DFT results

| compound | case | theory | remark | vertical level above valence band of Si (charge -1 to -2) [eV] | relaxation energy after the vertical transition (charge -1 to -2) [eV] | vertical level above valence band of Si (charge -2 to -1) [eV] | relaxation energy after the vertical transition (charge -2 to -1) [eV] | mass-weighted displacement ΔQ between the charge states (-1/-2) [amu^½ Å] |
|---|---|---|---|---|---|---|---|---|
| a Si vacancy near the interface of HfO2 on Si(001) | 4.6 Å into the Si from interface 2, the lower (001) face of Si against HfO2, at a site bonded to 4 Si | HSE06 | one site in one model; a nearby site is lower; a lower state of another sort isn't counted; the defect moves or rebonds away from this site; not converged with the cell's size; this method missed its lab check; includes rebonding | 1.26 | 0.28 | 0.77 | 0.21 | 4.2 |